SrCdB8O14 (space group Pm) by r2SCAN -> Young's modulus E 282 GPa
Si5O4N4 (space group Pmc21) by r2SCAN -> Young's modulus E 225 GPa
BeGe20Si10N40 (space group Pm) by r2SCAN -> Young's modulus E 265 GPa
Li4Sc3Zr7Ir8Cu3Sn6Sb4 (space group Pm) by r2SCAN -> Young's modulus E 175 GPa
MnAl30GeO48 (space group P1) by r2SCAN -> Young's modulus E 386 GPa
ZnInGa2As3Te (space group Pmn21) by r²SCAN+rVV10 -> Young's modulus E 88 GPa
Si16S31 (space group P1) by r²SCAN+rVV10 -> Young's modulus E 54 GPa
KSr15MgAl7Nb8O48 (space group R3m) by r2SCAN -> Young's modulus E 267 GPa
Cs4Li4Cu2Ga2Se5S3 (space group C2) by r2SCAN -> Young's modulus E 41 GPa
KV15F48 (space group P-1) by r²SCAN+U -> Young's modulus E 70 GPa